Simulation summary

indium orthoniobate (I-4m2, #119) by hybrid DFT (HSE06) -> calculated lowest direct band-gap energy E_dir 3.802 eV
In3Pd2 (P-3m1, #164), -2.4% biaxial (0001) strain at constant perpendicular cell length by hybrid DFT (HSE06) (remark: doubtful: the k-mesh, or the interpolation on it, may be too coarse) -> strain energy Es 16.84 meV per atom, mean in-plane stress (negative in compression) -6.079 GPa